First-principles data

| Formula | Space group | Case | Method | Remark | Result |
|---|---|---|---|---|---|
| In₁₅RuSb₁₆ | I4̄3m | - | optB88-vdW | doubtful: the moment doesn't fit the electron count, so bands are partly filled on this k-mesh | computed gap between the highest occupied and lowest unoccupied levels 0.000 eV |
| delafossite CuGaO2 | R-3m | Re substituting for Ga, 14.3% Re | HSE06 | - | computed gap between the highest occupied and lowest unoccupied levels 0.603 eV; largest local magnetic moment (spin contribution) 1.815 μ_B |
| In₂Ge₂O₇ (indium germanate) | Fd3̄m | Rh substituting for Ge, sublattice concentration 1/8 | HSE06 | - | computed gap between the highest occupied and lowest unoccupied levels 1.620 eV; net spin magnetic moment per cell 1 μ_B; largest local magnetic moment (spin contribution) 0.653 μ_B |
| chalcopyrite cadmium germanium arsenide | - | Ag substituting for Ge, sublattice concentration 1/8 | HSE06 | - | computed gap between the highest occupied and lowest unoccupied levels 0.000 eV |
| TiV₂MoO₆ | R3 | Nb substituting for Ti, sublattice concentration 1/4 | GGA-PBEsol | doubtful | computed gap between the highest occupied and lowest unoccupied levels 0.000 eV |
| K2NaAg3C6N6 | P-31m | B substituting for C, 1 in 12 | DD-RSH-CAM | - | computed gap between the highest occupied and lowest unoccupied levels 3.155 eV; net spin magnetic moment per cell 1 μ_B; largest local magnetic moment (spin contribution) 0.102 μ_B |
| Nb3Al2C | P4132 | Cr substituting for Nb, 8.33% Cr | WC | doubtful: the moment doesn't fit the electron count, so bands are partly filled on this k-mesh | computed gap between the highest occupied and lowest unoccupied levels 0.000 eV |
| AgGe₂As₃ | Cc | - | HISS | - | computed gap between the highest occupied and lowest unoccupied levels 0.093 eV |
| Ta3Nb5P8 | Amm2 | - | rev-vdW-DF2 | - | computed gap between the highest occupied and lowest unoccupied levels 0.000 eV |
| MgZnSn₃O₈ | Cm | neutral Sn vacancy (site 2 of 2), supercell of 26 atoms | HSE06 | - | computed gap between the highest occupied and lowest unoccupied levels 1.335 eV; net spin magnetic moment per cell 4 μ_B; largest local magnetic moment (spin contribution) 0.754 μ_B |
| WMo₄S₈Se₂ | Cm | P substituting for S (site 4 of 8), sublattice concentration 1/24 | HSE06 | - | computed gap between the highest occupied and lowest unoccupied levels 0.000 eV |
| Rb3IrO4 | I4/mmm | Cl substituting for O, 25% Cl | HISS | - | computed gap between the highest occupied and lowest unoccupied levels 3.290 eV; net spin magnetic moment per cell 1 μ_B; largest local magnetic moment (spin contribution) 0.443 μ_B |